Simulation summary

At the DFT-r2SCAN level, Cd1 Pb2 Sn1 Te4 (R3m) (+1% uniaxial strain along [0001]) shows a V/N of 32.6 Å³/atom.

As measured, PbBr2 (Pnma) has a band gap of 4.23 eV (from exciton spectrum). According to revPBE0, lead bromide (Fm-3m) has a calculated energy gap of 4.39 eV.

According to DFT-r2SCAN, YTlSSe (P-6m2) (-1.2% uniaxial strain along [0001]) has a total (electronic + ionic) dielectric constant of 20.8.

According to DFT-PBEsol, Ag1 Cd1 Sr2 (Amm2) has a polycrystalline transverse sound velocity of 1.562 km/s and a Debye temperature (elastic) of 163.5 K.

At the optB88-vdW level, cesium calcium bromide (P4/mbm) (remark: doubtful: it includes the strain energy of another functional's geometry) shows an E_f of -2.36 eV atom⁻¹.

At the DFT-r2SCAN level, Fe1 Rh1 Zr2 (P4/mmm) shows a magnetic moment of 0.21 μB per atom.

According to DFT-HSE06, AgAlSnS4 (I-4) (-0.8% biaxial strain in the (001) plane) has a calculated Eg (direct) of 2.882 eV.

According to MS0, ScGaAl2N4 (P4mm) has a hole effective mass (harmonic mean over directions) of 0.367 m_0.

At the DFT-PBEsol level, Ge4 S3 Se2 Sr1 (Immm) (remark: without LO-TO splitting) shows a maximum zone-center phonon frequency (no LO-TO splitting) of 307 cm⁻¹.

According to DFT-HSE06, La6MnZnN2 (I4/mmm) (+2.4% biaxial strain in the (110) plane) has a calculated energy gap of 0.00 eV.

At the DFT-r2SCAN level, Au1 Ba2 Cu1 (P6₃/mmc) (-1.5% uniaxial strain along [1-100]) shows an a-axis lattice constant of 4.574 angstrom, a cell parameter along the c axis of 16.63 angstrom, a density ρ of 5.835 g/cm^3, an average distance from each atom to its closest neighbor of 2.988 angstrom, a shortest Au–X distance (X in the first shell) of 2.642 angstrom and a largest Au–ligand distance in the first coordination shell of 2.662 angstrom.

At the DFT-PBEsol level, lithium oxide (P4₂/mnm) (+0.75% uniaxial strain along [100]) shows a lowest Γ-point phonon frequency excluding acoustic modes (imaginary reported as negative) of 151.1 cm⁻¹, an orientation-averaged phonon thermal conductivity at 300 K of 18.64 W/mK, a κL (⊥ c, 300 K) of 15.07 W/mK, a c-axis component of the lattice thermal conductivity tensor at 300 K of 25.79 W/mK and a direction-averaged lattice contribution to the thermal conductivity at 300 K with every element isotopically pure of 19.22 W/mK.

According to DFT-r2SCAN, RbTlHgS2 (P2/c) has a Γ-point frequency of the computational cell's topmost phonon branch of 353.3 cm⁻¹.

At the DFT-PBEsol level, Br3 Cl1 Cs2 Pd1 (Amm2) shows a total (electronic + ionic) dielectric constant of 5.2.

According to DFT-HSE06, In2Ga5AlN8 (P3m1) has a calculated Eg (direct) of 1.406 eV.

According to DFT-PBEsol, ordered W₀.₅Mo₀.₅Si₀.₅Ge₁.₅ (Cm) (+1% uniaxial strain along [100]) has a V/N of 14.6 Å³/atom.

According to DFT-PBEsol, Ag1 Al2 Cu1 O4 (P-6m2) (-3.6% biaxial strain in the (0001) plane) has a lowest Γ-point phonon frequency excluding acoustic modes (imaginary reported as negative) of 62.65 cm⁻¹, a one-third of the trace of the high-frequency dielectric tensor of 6.092, a polarization-averaged long-wavelength refractive index of 2.468 and a Δn (ne − no) of -0.266.

At the DFT (LDA) level, Ca2 Li1 N1 Sr1 (P4/mmm) (on the lattice of SrCa2AgN) shows a DOS near EF (about ±0.2 eV) of 0.713 states/eV per atom.

At the DFT-PBEsol level, VCr2 (Fd-3m) shows a V/N of 12.1 Å³/atom.

At the DFT-r2SCAN level, ordered SnS₀.₃₇₅Se₀.₁₂₅Te₀.₅ (R-3m) (remark: without LO-TO splitting) shows a maximum zone-center phonon frequency (no LO-TO splitting) of 153 cm⁻¹.

According to PBE0, ordered Pb₂SnSe₀.₅S₀.₅Te₂ (C2) (remark: doubtful: the cell and its end members may not have kept one structure) has an energy relative to the composition-weighted average of Pb₂SnSeTe₂ and Pb₂SnSTe₂ in their Imm2 forms of -0.016 meV per atom.

At the DFT (LDA) level, δ-hafnium nitride (+1% biaxial strain in the (111) plane) shows a DOS near EF (about ±0.2 eV) of 0.292 states/eV per atom, a ⟨vF⟩ of 11.10 10⁵ m/s, a strain energy of 3.362 meV per atom and a mean biaxial stress (tension positive) of 4.950 GPa.

According to DFT-HSE06, Ba1 Ga1 Pt1 (P6₃/mmc) (remark: doubtful: it includes the strain energy of another functional's geometry) has an E_f of -0.81 eV atom⁻¹.

According to DFT-HSE06, ordered CdS₀.₂₅Se₀.₂₅Te₀.₅ (R3m) has an a-axis lattice constant of 4.445 angstrom, a cell parameter along the c axis of 43.65 angstrom, a density ρ of 5.441 g/cm^3, an average distance from each atom to its closest neighbor of 2.679 angstrom, a shortest Se–X distance (X in the first shell) of 2.652 angstrom and a largest Se–ligand distance in the first coordination shell of 2.695 angstrom.